We ran DFT (PBEsol) on Ra<sub>2</sub>Pt<sub>2</sub>Ag (Immm) and found that its shear modulus is 24 GPa and its Young's modulus is 64 GPa.